Compound & Symmetry & System & Functional & Result \\
\hline
Ti3Cu2O & P4132 & (001) surface, 10.0 Å film & r2SCAN & mean density of states in a window of roughly ±0.2 eV centred on E_F 0.926 states/eV per atom \\
Nb8Fe & Fmmm & (001) surface, 6.8 Å film & HSE06 & mean density of states in a window of roughly ±0.2 eV centred on E_F 0.748 states/eV per atom; spin polarization around the Fermi energy 1.58 %; highest spin magnetic moment among all atomic sites 2.971 Bohr magnetons \\